Task: estimate the GGA-PBE result for BaAgAs (space group P63/mmc).
Answer: magnetic moment per atom 0.0 Bohr magnetons per atom

Task: estimate the r²SCANh result for AlBe₃CuSe₅ (space group P1).
Answer: magnetic moment per atom 0.0 Bohr magnetons per atom

Task: estimate the r²SCAN result for Ni₉La₂Sb (space group Cmmm) (remark: the magnetic order is undecided).
Answer: magnetic moment per atom 0.1 Bohr magnetons per atom

Q: What does r²SCAN give for Au₂Sr (space group Fd3̄m)?
A: The magnetic moment per atom is 0.0 Bohr magnetons per atom.